C40 TiSi2 in P6222, No. 180; SOGGA; DOS within ~0.4 eV of EF: 0.428 states/eV per atom
RhCo3 in Pm-3m; DFT-HSE06; DOS within ~0.4 eV of EF: 0.478 states/eV per atom; degree of spin polarisation around EF: -60.55 %; largest local spin magnetic moment μ_spin: 2.162 μB
CuMn4GaSe8 in I-4m2, Ge substituting for Mn, 1 in 8; DFT-PBEsol; DOS within ~0.4 eV of EF: 0.599 states/eV per atom; degree of spin polarisation around EF: 2.42 %; cell spin magnetic moment: 24.16 μB; largest local spin magnetic moment μ_spin: 3.467 μB
Ba2Ir2BSn2 in C2/m, Sb substituting for Sn, 1 in 8; DFT-HSE06; DOS within ~0.4 eV of EF: 0.317 states/eV per atom
Co4Cu in I4/mmm, No. 139, Vac(Co)^{×} center (next to 12 Co), supercell of 25 atoms; HSEsol (remark: doubtful: the cells may be in different spin or electronic states, so their differences needn't come from the stated change); DOS within ~0.4 eV of EF: 0.287 states/eV per atom; degree of spin polarisation around EF: -29.71 %; cell spin magnetic moment: 36.84 μB; largest local spin magnetic moment μ_spin: 2.121 μB
La4Pd2Sn5 in C2/m, No. 12; DFT-PBEsol; DOS within ~0.4 eV of EF: 0.530 states/eV per atom; polycrystalline shear modulus in the Voigt-Reuss-Hill approximation: 34.97 GPa; Hill-averaged Young's modulus: 90.27 GPa; Poisson's ratio (Voigt–Reuss–Hill average): 0.290; polycrystalline longitudinal elastic wave velocity vl: 3.905 km/s; vt (polycrystal): 2.122 km/s
Ta2Nb2MoP5 in P-6m2, No. 187, Bi(Ta) center, 1 of 6 replaced; r2SCAN-L; DOS within ~0.4 eV of EF: 0.371 states/eV per atom
Sr2Rh4Sn3Bi in P-4m2, No. 115, Vac(Rh)^{×} center (site 1 of 3), supercell of 30 atoms; DFT-PBEsol; DOS within ~0.4 eV of EF: 0.564 states/eV per atom
Y6PtZn5 in Cmmm; DFT-PBEsol; DOS within ~0.4 eV of EF: 0.736 states/eV per atom; polycrystalline shear modulus in the Voigt-Reuss-Hill approximation: 35.67 GPa; Hill-averaged Young's modulus: 92.27 GPa; Poisson's ratio (Voigt–Reuss–Hill average): 0.293; polycrystalline longitudinal elastic wave velocity vl: 4.240 km/s; vt (polycrystal): 2.292 km/s
LaGa6 in P4/nbm, No. 125, In(Ga) center (5-fold site), 1 of 24 replaced; DFT-HSE06; DOS within ~0.4 eV of EF: 0.190 states/eV per atom
WMo8 in I4/mmm, No. 139, Vac(Mo)^{×} center (next to 6 Mo and 2 W), supercell of 27 atoms; DFT-HSE06 (remark: doubtful); DOS within ~0.4 eV of EF: 0.511 states/eV per atom
Nb2CuCS2 in P3m1, No. 156, Ta(Nb) center (3-fold site), 1 of 8 replaced; HISS; DOS within ~0.4 eV of EF: 0.188 states/eV per atom